{"formula": "Al3Sc", "sg": "Pm-3m, cubic", "case": "free-standing (111) slab, 1.18 nm thick,, thickness: 5 atomic layers, adsorbate: H (ordered, top side only), coverage: 3.5 atoms/nm²", "xc": "r²SCAN", "remark": "not checked against measurements", "E_ads per H atom (vs. ½ H2, negative = exothermic, ZPE excluded) [eV]": -0.41}
{"formula": "dicobalt hexacarbonyl tert-butylacetylene adsorbed on bare monoclinic HfO2(-111)", "case": "not dissociated, surface concentration 0.76E14 cm-2", "xc": "r2SCAN+rVV10", "remark": "at best metastable, as a reacted form is lower in r2SCAN+rVV10", "total Bader charge summed over the adsorbate atoms, net of nuclear charge [e]": -0.22, "adsorbate-induced shift of the vacuum level [eV]": -0.06}